{"compound": "BaAu2O2", "space_group": "I4/mmm, tetragonal", "method": "r²SCAN, with a core hole", "mean O 1s BE (with core hole) [eV]": 529.67, "maximum O 1s BE difference between sites [eV]": 0.00}